First-principles data

## orthorhombic Hf3Cr2In3 (Immm, no. 71), spin-unpolarized
vdW-DF-cx results
remark: doubtful: it includes the strain energy of another functional's geometry
E − E(FM start): 98.12 meV per Cr atom

## RbMgCrCl6 (P312), no spin
LDA results
remark: doubtful: it includes the strain energy of another functional's geometry
E − E(FM start): 1542 meV per Cr atom